Computed values

crystal	symmetry	functional	Hill shear modulus [GPa]	Young's modulus (Voigt–Reuss–Hill average) [GPa]	elastic modulus C11 [GPa]	elastic modulus C12 [GPa]	elastic modulus C13 [GPa]	elastic modulus C33 [GPa]
VMoZn6	P4/mmm	PET-MAD-S 1.6 (machine-learned potential)	77.02	193.8	203.6	100.2	98.87	199.9